{"formula": "tetragonal CaCdO2", "sg": "P4/mmm, no. 123", "xc": "DFT (PBEsol)", "shear modulus (Hill average) [GPa]": 66.31, "Young's modulus (Hill average) [GPa]": 169.7, "highest zone-centre vibration of the computed cell [cm⁻¹]": 396.2, "energy of mixing from CdO and CaO in the Fm-3m structure [meV/atom]": -18.50, "Poisson's ratio (Hill average)": 0.279, "longitudinal speed of sound in a polycrystal [km/s]": 6.126}